Computed values

Au7Hg (space group Fm-3m), (111) surface by r2SCAN+rVV10 → surface energy 1.08 J/m2
CaNi6Zn6 (space group Immm), (101) surface, no spin by DFT (r2SCAN) → surface energy 1.49 J/m2
tetragonal nickel zinc germanide (Ni15ZnGe4) (space group P4/mmm), (1 0 0)-oriented surface by DFT (r2SCAN) → surface energy 2.25 J/m2
trigonal intermetallic Pt2Au (space group P-3m1), (0001)-oriented surface by DFT (r2SCAN) → surface energy 1.32 J/m2
rhombohedral Rh10GeAs4 (space group R-3m), (0001)-oriented surface by DFT (r2SCAN) → surface energy 1.56 J/m2
tetragonal AgCuCdGeSe4 (space group I-4), (1 0 1)-oriented surface by r2SCAN+rVV10 → surface energy 0.56 J/m2
SrRu2B2 (space group Fddd), (111) surface by DFT (r2SCAN) → surface energy 1.33 J/m2
SrMg8Hg3Se12 (space group P1), (100) surface by DFT (r2SCAN) (remark: may be polar) → surface energy 0.57 J/m2
tetragonal dysprosium platinum aluminum silicide (Dy2PtAl4Si2) (space group I4/mmm), (1 0 1)-oriented surface by DFT (r2SCAN) → surface energy 1.28 J/m2
orthorhombic Ag2PbGeSe4 (space group I222), (0 1 1)-oriented surface by r2SCAN+rVV10 → surface energy 0.36 J/m2
monoclinic barium zinc fluoride (Ba2Zn3F10) (space group C2/m), (1 0 -1)-oriented surface by DFT (r2SCAN) → surface energy 0.60 J/m2
gamma-dinickel orthosilicate, (2 1 1)-oriented surface by r2SCAN+U+rVV10 → surface energy 2.32 J/m2
cadmium tin diphosphide chalcopyrite, (2 1 1)-oriented surface by DFT (r2SCAN) → surface energy 0.73 J/m2
monoclinic Ag2CdGeTeSe3 (space group Cm), (0 1 0)-oriented surface by r2SCAN+rVV10 → surface energy 0.52 J/m2
Gd3InO (space group Pm-3m), (221) surface by DFT (r2SCAN) → surface energy 1.16 J/m2
Hf6ZrTi (space group P-6m2), (21-30) surface by DFT (r2SCAN) → surface energy 2.01 J/m2